Calculated properties

When Mn3Ni2RhAs3 (Amm2) is calculated with DFT-r2SCAN (remark: metallic, and in good metals electrons carry most of the heat), the B/G is 2.65, the compressional wave velocity is 4.95 km s⁻¹, the transverse sound velocity is 2.48 km s⁻¹, the mean sound velocity vm is 2.78 km s⁻¹, the Debye temperature TD is 343 K and the theoretical minimum κL is 0.94 W/m·K.
When Rb2Sc2SnS6 (C2/m) is calculated with r2SCAN+rVV10 shifted to the HSE06 gap, the n(589 nm, E ⊥ ab) is 2.26, the refractive index at 589 nm for light polarized along b is 2.57 and the refractive index n along [100] at λ = 589 nm is 2.58.
We ran DFT-r2SCAN on La2MnPt7P3 (I-4m2) and found that its electric field gradient Vzz at La is 4.96 ×10²¹ V/m², its asymmetry parameter of the electric field gradient at La is 0.14, its modulus of the lanthanum nuclear quadrupole coupling e²Qq/h is 24.7 MHz, its highest zero-field quadrupole resonance frequency of the La nuclei is 5.28 MHz, its electric field gradient Vzz at Mn is -0.19 ×10²¹ V/m² and its asymmetry parameter of the electric field gradient at Mn is 0.62.
When C4H2N2O4 (P2_12_12_1) is calculated with r2SCAN+rVV10, the mh* along c is 3.4 m_0, the m*h,a is 5.8 m_0 and the mh* (∥ b) is 8.1 m_0.
When La2Pd4InGa3 (P-4m2) is calculated with DFT-r2SCAN, the worst-axis ρ0λ is 29.2 ×10⁻¹⁶ Ω m².
When Mg2NiGe (P6_3/mmc) is calculated with DFT-r2SCAN, the imaginary part of the dielectric constant due to interband transitions at 0.5 eV is 24, the imaginary part of the dielectric constant due to interband transitions at 0.75 eV is 15, the imaginary part of the dielectric constant due to interband transitions at 1 eV is 10, the imaginary part of the dielectric constant due to interband transitions at 1.25 eV is 12, the imaginary part of the dielectric constant due to interband transitions at 1.5 eV is 22 and the imaginary part of the dielectric constant due to interband transitions at 2 eV is 22.
We ran r2SCAN+rVV10 shifted to the HSE06 gap on C4H10ClF2N (P21/c) and found that its n (λ = 589 nm, E at 30° to c) is 1.57, its index of refraction at 589 nm along a principal axis tilted 56° from a is 1.59 and its refractive index at 589 nm for light polarized along b is 1.60.
We ran DFT-r2SCAN on Hf3Ni (Cmcm) and found that its average Bader volume of Hf is 19.0 Å^3 and its average Bader volume of Ni is 19.7 Å^3.
When TiMnIrZn (F-43m) is calculated with DFT-r2SCAN, the average Bader volume of Ti is 9.7 Å^3, the average Bader volume of Mn is 12.5 Å^3, the average Bader volume of Ir is 23.0 Å^3 and the average Bader volume of Zn is 12.3 Å^3.
When Cr4SnGeC2 (P-6m2) is calculated with DFT-r2SCAN, the shortest Cr–C distance is 2.04 angstrom, the shortest Cr–Ge distance is 2.65 angstrom and the shortest Cr–Sn distance is 2.89 angstrom.
When ScTiS (P4/nmm) is calculated with DFT-r2SCAN, the maximum spin moment within an atomic sphere is 0.67 μB.
When V3SeI3Br4 (P1) is calculated with DFT-HSE06, the max abs(m) in V atomic spheres is 1.92 μB.
When Ag4In5Ga (C2/m) is calculated with DFT-r2SCAN, the imaginary part of the dielectric constant due to interband transitions at 0.5 eV is 140, the imaginary part of the dielectric constant due to interband transitions at 0.75 eV is 93, the imaginary part of the dielectric constant due to interband transitions at 1 eV is 83, the imaginary part of the dielectric constant due to interband transitions at 1.25 eV is 51, the imaginary part of the dielectric constant due to interband transitions at 1.5 eV is 33 and the imaginary part of the dielectric constant due to interband transitions at 2 eV is 16.
We ran DFT-r2SCAN on LaMgCuSn2 (I-4m2) and found that its electric field gradient Vzz at La is 4.58 ×10²¹ V/m², its asymmetry parameter of the electric field gradient at La is 0.00, its modulus of the lanthanum nuclear quadrupole coupling e²Qq/h is 22.8 MHz, its highest zero-field quadrupole resonance frequency of the La nuclei is 4.89 MHz, its electric field gradient Vzz at Mg is -0.71 ×10²¹ V/m² and its asymmetry parameter of the electric field gradient at Mg is 0.00.
We ran DFT-r2SCAN on Pd2CuGe4 (R-3m) and found that its worst-axis ρ0λ is 15.2 ×10⁻¹⁶ Ω m².
We ran DFT-r2SCAN on HoAlGe (Cmcm) and found that its modulus of rigidity (G) is 63.5 GPa, its modulus of elasticity is 154 GPa, its negative ratio of transverse to axial strain is 0.22, its density is 7.37 g/cm^3, its bulk modulus is 90.8 GPa and its universal anisotropy index A^U is 0.33.
When TaVB2 (Amm2) is calculated with DFT-r2SCAN, the bulk modulus K is 290 GPa.
When BiNb2O6 (C2/m) is calculated with DFT-r2SCAN, the magnitude of the Nb spin magnetic moment with spin-orbit coupling is 0.02 μB.
When BaCu4VO(PO4)4 (P42_12) is calculated with r2SCAN+U, the electron occupation of the 3p subshell per phosphorus atom is 1.0, the phosphorus 3p band centre (filled states only, valence band top at zero) is -6.37 eV, the electron occupation of the 2p subshell per oxygen atom is 5.1 and the oxygen 2p band centre (filled states only, valence band top at zero) is -4.12 eV.
We ran DFT-r2SCAN on RbPb2P5O15 (Pc) and found that its theoretical min. direct gap (incl. SOC) is 4.39 eV.
We ran r2SCAN+rVV10 on La4RuCl5 (C2/m) and found that its electron occupation of the 3p subshell per chlorine atom is 5.4 and its occupied Cl 3p band center relative to the Fermi level is -6.17 eV.
We ran DFT-r2SCAN on LiPa2Pt3 (C2/m) and found that its electron occupation of the 6d subshell per protactinium atom is 3.2, its occupied Pa 6d band center relative to the Fermi level is -3.35 eV, its electron occupation of the 5f subshell per protactinium atom is 1.6, its occupied Pa 5f band center relative to the Fermi level is -1.84 eV, its electron occupation of the 5d subshell per platinum atom is 8.7 and its occupied Pt 5d band center relative to the Fermi level is -4.19 eV.
When HfIrAuZn (I-4m2) is calculated with DFT-r2SCAN, the formation energy from the elements is -0.56 eV per atom.
We ran DFT-r2SCAN on NbMnRuSn (F-43m) and found that its bare intraband plasma frequency ħω_p is 2.46 eV, its first (lowest) plasmon energy is 19.17 eV, its percentage of solar radiation absorbed by an opaque slab is 47 %, its T_vis of a 10 nm film is 20 % and its average interband dielectric loss factor ε″ over the 800–2500 nm band is 29.
We ran r2SCAN+rVV10 on AgW6Te6 (C2/m) and found that its plasma frequency is 1.37 eV, its rms Fermi velocity ⟨v_F²⟩^(1/2) is 2.65 ×10⁵ m/s, its product of resistivity and mean free path is 77.7 ×10⁻¹⁶ Ω m², its plasma frequency along the direction where it is lowest is 0.70 eV, its max. plasma freq. is 1.75 eV and its product of bulk resistivity and mean free path (ρ0λ) along the optimal axis is 57.3 ×10⁻¹⁶ Ω m².
When Ba2Si (Pnma) is calculated with DFT-HSE06, the theoretical minimum vertical gap between the valence and conduction bands is 0.30 eV, the theoretical energy gap including spin-orbit interaction is 0.31 eV and the theoretical min. direct gap (incl. SOC) is 0.31 eV.
We ran DFT-r2SCAN on Mg2Pd3Au4 (C2/m) and found that its electron occupation of the 4d subshell per palladium atom is 9.5, its occupied Pd 4d band center relative to the Fermi level is -2.46 eV, its electron occupation of the 5d subshell per gold atom is 9.8 and its occupied Au 5d band center relative to the Fermi level is -4.59 eV.
We ran r2SCAN shifted to the HSE06 gap on TlBa2ReN4 (P2_1/m) and found that its energy at which direct absorption first reaches 1 per micrometre is 3.13 eV, its theoretical E_onset − Eg is 0.39 eV, its energy at which direct absorption first reaches 10 per micrometre is 3.18 eV, its direct absorption coefficient at 589 nm is 0.00 per μm and its photovoltaic efficiency limit of a 0.5 μm film from direct optical transitions is 2.7 %.
We ran DFT-r2SCAN on Sr2Cu(OH)6 (P2_1/c) and found that its modulus of rigidity (G) is 33.9 GPa, its modulus of elasticity is 86.4 GPa, its negative ratio of transverse to axial strain is 0.28, its density is 3.98 g/cm^3, its bulk modulus is 62.9 GPa and its universal anisotropy index A^U is 0.26.
When BaAgZn2 (R3m) is calculated with DFT-r2SCAN, the ε′(633 nm) is -11 and the Im(ε) at 633 nm is 8.7.
When Al2SiTe6 (C2/c) is calculated with r2SCAN+rVV10 shifted to the HSE06 gap, the n (λ = 589 nm, E at 11° to c) is 2.93, the refractive index at 589 nm for light polarized along b is 3.27 and the index of refraction at 589 nm along a principal axis tilted 40° from a is 3.97.
When C7H7BrSe (Pna2_1) is calculated with r2SCAN+rVV10, the shortest C–H distance is 1.08 angstrom, the smallest carbon–carbon separation d_min is 1.39 angstrom, the shortest C–Br distance is 1.90 angstrom and the shortest C–Se distance is 1.91 angstrom.